Computed values

[DFT-r2SCAN] tetragonal RhSmGe3 (space group I4mm), (100) surface: E_vac − E_F = 4.17 eV
[a fit to the RPA's screening (on r2SCAN's bands)] cubic potassium metaaluminate: screening wave vector = 1.35 Å⁻¹
[DFT-r2SCAN] hexagonal Ba2SrC3O9 (space group P63mc), (10-14) surface (remark: may be polar): surface formation energy = 0.69 J/m²
[DFT-r2SCAN] hexagonal Ir3CaB2 (space group P6/mmm), (10-10) surface: surface formation energy = 2.18 J/m²
[AFQMC on cohesion (with the RPA's size correction)] SrZn2N2 (space group P-3m1): E_coh (AFQMC) = 3.26 eV/atom, correlation share of E_coh = 60 %
[AFQMC on the volume (with the RPA's size correction and r2SCAN+rVV10's curve)] trigonal Mg2RaSb2 (space group P-3m1): bulk modulus from auxiliary-field quantum Monte Carlo = 38.6 GPa, equilibrium volume V_0 from auxiliary-field QMC = 33.11 Å^3/atom
[DFT-r2SCAN] HfZr4C4 (space group C2/m): compression modulus = 187 GPa
[DFT-r2SCAN] TbCrO3 (space group Pnma) (remark: 4f moments left out): largest atom-resolved magnetic moment = 2.33 Bohr magnetons, saturation magnetization = 0.00 T, energy gain of the FM state over the most stable alternative spin configuration = -37 meV per magnetic atom [lab value: ordered moment = 8.6 μB (for Tb, 1.5 K)]
[r2SCAN+D4] monoclinic elemental phosphorus (space group C2/m), (010) surface: surface formation energy = 0.12 J/m²
[DFT-r2SCAN] tetragonal CoLaSb2 (space group P4/nmm): energy of the FM state above the lowest magnetic order (collinear or noncollinear) = 23 meV per magnetic atom
[DFT-PBEsol] cubic AlTa6Sb (space group Pm-3): density = 14.57 g/cm³, energy above the lowest-energy combination of other phases = 46 meV per atom, density of states at the Fermi level = 1.42 per eV per atom
[DFT-HSE06] tetragonal In2SrI8 (space group I422): calculated minimum direct energy gap = 3.13 eV, calculated SOC-corrected band gap = 2.77 eV
[DFT-r2SCAN] trigonal Ti3C2H (space group P-3m1), (0001) surface: E_vac − E_F = 3.91 eV
[DFT-r2SCAN] monoclinic Cu2Ba2O3 (space group C2/m), (001) surface: surface formation energy = 0.57 J/m²
[DFT-r2SCAN] Fe5SiB2 (space group I4/mcm), (103) surface: surface formation energy = 2.48 J/m²
[DFT-r2SCAN] orthorhombic barium zinc fluoride (space group Cmc21): E_f = -3.41 eV/atom